Relaxed structures from a DFT study of these cases:
- tricarbonyl(2,3-dimethylbutadiene)ruthenium adsorbed on bare cubic TaN(100), distorted
- the reaction Ru(dmbd)(CO)3 → Ru(dmbd)(CO)2* + CO* (Ru(dmbd)(CO)3 = tricarbonyl(2,3-dimethylbutadiene)ruthenium) on bare cubic TaN(100), distorted
- the reaction Ru(dmbd)(CO)3 → C9H9O3Ru* + H* (by C-H scission, on the surface's metal atoms; Ru(dmbd)(CO)3 = tricarbonyl(2,3-dimethylbutadiene)ruthenium) on bare cubic TaN(100), distorted
- the reaction Ru(dmbd)(CO)3 → RuC9H10O3* (in which its C bonds to the surface's N; Ru(dmbd)(CO)3 = tricarbonyl(2,3-dimethylbutadiene)ruthenium) on bare cubic TaN(100), distorted
- the reaction Ru(dmbd)(CO)3 → C9H9O3Ru* + H* (by C-H scission, with the H going to the surface's N; Ru(dmbd)(CO)3 = tricarbonyl(2,3-dimethylbutadiene)ruthenium) on bare cubic TaN(100), distorted

They can include metastable forms and reference structures, such as a clean host or a free molecule. Learned potentials proposed many of the starting structures, and made any amorphous part.

A slab (C9H10N48O3RuTa48), relaxed in r2SCAN+rVV10 with the first 32 atoms held:
119
Lattice="12.4087 0 0 0 12.4087 0 0 0 27.5" pbc="T T F"
N 0 0 6
N 3.102 0 6
N 6.204 0 6
N 9.306 0 6
Ta 1.551 1.551 6
Ta 4.653 1.551 6
Ta 7.755 1.551 6
Ta 10.858 1.551 6
N 0 3.102 6
N 3.102 3.102 6
N 6.204 3.102 6
N 9.306 3.102 6
Ta 1.551 4.653 6
Ta 4.653 4.653 6
Ta 7.755 4.653 6
Ta 10.858 4.653 6
N 0 6.204 6
N 3.102 6.204 6
N 6.204 6.204 6
N 9.306 6.204 6
Ta 1.551 7.755 6
Ta 4.653 7.755 6
Ta 7.755 7.755 6
Ta 10.858 7.755 6
N 0 9.306 6
N 3.102 9.306 6
N 6.204 9.306 6
N 9.306 9.306 6
Ta 1.551 10.858 6
Ta 4.653 10.858 6
Ta 7.755 10.858 6
Ta 10.858 10.858 6
N 4.596 1.38 8.107
N 10.85 1.362 8.138
N 1.577 1.745 8.118
N 7.764 1.719 8.147
Ta 3.304 3.116 8.145
Ta 9.466 3.094 8.12
N 1.563 4.457 8.104
N 7.777 4.495 8.127
N 10.843 4.822 8.1
N 4.635 4.854 8.108
Ta 9.157 6.246 8.118
N 4.619 7.553 8.107
N 10.861 7.597 8.119
N 1.554 7.938 8.087
N 7.739 7.935 8.118
Ta 3.275 9.286 8.142
Ta 9.457 9.297 8.131
N 1.534 10.651 8.078
N 7.739 10.689 8.125
N 4.605 11.028 8.107
N 10.868 11.007 8.092
Ta 2.895 12.396 8.145
Ta 9.152 12.397 8.112
Ta 6.28 0.004 8.225
Ta 6.065 3.109 8.199
Ta 0.142 6.226 8.208
Ta 2.882 6.21 8.15
Ta 6.05 9.296 8.208
Ta 0.142 12.394 8.245
Ta 12.276 3.103 8.25
Ta 6.325 6.22 8.268
Ta 12.269 9.267 8.333
Ta 4.763 1.481 10.224
Ta 7.628 1.451 10.241
Ta 1.481 1.583 10.213
Ta 10.955 1.65 10.225
Ta 1.463 4.63 10.19
Ta 4.711 4.649 10.199
Ta 7.632 4.736 10.212
Ta 4.748 7.754 10.203
Ta 1.518 10.929 10.227
Ta 4.762 10.96 10.222
Ta 7.618 10.977 10.226
N 9.287 0.017 10.342
N 9.281 3.084 10.345
Ta 10.938 4.562 10.262
N 9.283 6.183 10.294
Ta 7.638 7.67 10.319
N 3.141 9.324 10.324
N 9.215 9.329 10.285
Ta 10.907 10.773 10.279
N 3.087 0.034 10.438
N 3.13 3.097 10.388
N 3.081 6.184 10.358
N 12.375 6.214 10.444
Ta 1.48 7.779 10.409
Ta 10.925 7.883 10.479
N 6.201 9.344 10.534
N 12.371 0.031 10.56
N 6.225 3.096 10.577
N 0.119 9.371 10.579
N 0.074 3.084 10.711
N 6.1 6.165 10.695
N 6.181 0.012 10.921
O 10.837 4.817 12.434
O 10.695 10.731 12.442
O 7.697 7.662 12.533
H 1.523 10.771 12.461
H 2.855 7.576 12.715
C 1.76 7.713 12.688
C 10.681 9.559 12.747
C 10.798 5.963 12.801
H 3.082 9.962 12.808
H 1.294 6.781 13.022
C 8.719 7.682 13.191
Ru 10.546 7.758 13.204
C 2.09 10.137 13.225
C 1.376 8.867 13.511
H 2.172 10.813 14.075
C 0.354 8.884 14.463
H 12.372 11.038 14.463
H 0.095 6.774 14.833
C 12.019 7.74 14.915
C 12.405 10.187 15.144
H 11.43 10.107 15.622
H 11.483 7.874 15.848
H 0.731 10.415 15.923
